Q: What does HSE06@PBE give for rhombohedral InOF (No. 166)?
A: The calculated direct band gap is 3.380 eV.